* Zn5MgO6 in P-3m1, no. 164, at 6 GPa: r2SCAN+D3(BJ)-ATM mean atomic volume 9.3 Å³/atom
* ZnHgBi2As2 in Pm: optPBE-vdW mean atomic volume 27.4 Å³/atom
* Nb2SrBa3O9 in P-3m1, no. 164, -2.4% biaxial strain in the (0001) plane: r2SCAN out-of-plane strain ε⊥ for the (0001) orientation 2.909 %
* Ca3SiF2 in Cmcm, no. 63: PBE0 θD^el 403.9 K
* 8H-ZnS in P63mc, no. 186, -0.8% biaxial strain in the (11-20) plane: r2SCAN out-of-plane strain ε⊥ for the (11-20) orientation 0.673 %
* Ga3GdO6 in R3, no. 146: PBEsol theoretical density 7.156 g/cm^3, mean nearest-neighbour (NN) spacing 1.970 Å, cell parameter a 5.213 Å, unit-cell edge length c 13.68 Å, average distance d_avg from Ga to the 6 nearest atoms 2.013 Å, average distance d_avg from Gd to the 6 nearest atoms 2.327 Å
* RuCoMn2Y2Ge4 in C222, no. 21: HSE06 magnetization M 0.88 μB/atom
* ScInO3 in Imma, no. 74: mBJ electron band mass 0.44 m0
* GaInZn2Ag4 in Cmmm, no. 65, +1.5% uniaxial strain along [001]: HSE06 mean atomic volume 17.5 Å³/atom
* AgCuCo2O4 in P-6m2: optB86b-vdW (remark: doubtful: it includes the strain energy of another functional's geometry) formation energy from the elements -1.03 eV per atom
* Mg5S3SeTe in Imm2, no. 44, +4.5% shear strain between [100] and [010]: r2SCAN+D3(BJ)+SOC energy relative to the unstrained structure 1.901 meV atom⁻¹, σ_shear 0.544 GPa
* PbMn3 in P63/mmc, no. 194: rev-vdW-DF2 calculated VBM–CBM gap 0.00 eV
* CdHg3Te4 in Pmm2: HSE06 calculated lowest direct bandgap 0.255 eV
* Y5Si2O12 in C2/m, no. 12: r2SCAN formation energy from the elements -3.48 eV per atom
* AlSCl in P3m1, +1.5% uniaxial strain along [1-100]: HSE06+D3 minimum optical phonon frequency ω_min at the Γ point (imaginary modes negative) 79.87 cm^-1
* CuPt2Rh in Pmmm, no. 47, on the lattice of CoPt2Cu: SevenNet-0 (machine-learned potential) (remark: without LO-TO splitting) highest-frequency Γ mode without LO–TO splitting 203 cm^-1
* Mg3CaH4P4 in P2, no. 3: r2SCAN (remark: doubtful: it relaxed to a cell whose proportions differ from the given one's by over 8%) harmonic mean of the directional hole effective masses 0.533 m0, Hill shear modulus 13.41 GPa, VRH Young's modulus 34.81 GPa, Poisson's ratio (Voigt–Reuss–Hill average) 0.298, isotropic aggregate VP 5.034 km s⁻¹
* CsPb2F5 in I4/mmm, +1.6% uniaxial strain along [100]: r2SCAN (remark: without LO-TO splitting) highest-frequency Γ mode without LO–TO splitting 313 cm^-1
* Ir3Ti2Sr in P4/mmm, no. 123: SevenNet-l3i5 (machine-learned potential) B0 135 GPa
* ordered Sc0.6Ga0.4N in R-3m, no. 166: r2SCAN formation energy from the elements -1.36 eV per atom
* PtMnZr in P4/nmm, no. 129: HSE06 (remark: not the ground state) B0 128 GPa
* AcNaTe2 in R-3m, no. 166: r2SCAN+D3(BJ) mean atomic volume 36.2 Å³/atom
* BaCaZn2Ag2 in P-3m1: r2SCAN mean atomic volume 25.5 Å³/atom
* RbBrF2 in R-3m, no. 166: DD-RSH-CAM calculated lowest direct bandgap 8.089 eV